Within rev-vdW-DF2, HCO adsorbed on Ir(111) precovered with 5.8 CH per nm² (1.03 nm² cell) is found to have a shortest bond from adsorbate C to surface Ir of 2.13 Å, a shortest bond from adsorbate O to surface Ir of 2.11 Å, a C-H bond length within the adsorbate of 1.10 Å and a C-O bond length within the adsorbate of 1.31 Å.